Calculated properties

1. InGaN2, (100)-oriented film, approximately 8 Å in thickness, {11-20}-oriented with respect to the parent hexagonal axes: HISS calculated energy gap 2.34 eV
2. BaNi2Si, (100) film, about 10 Å thick, with Ca for the outermost Ba: HISS+SOC calculated energy gap 0.00 eV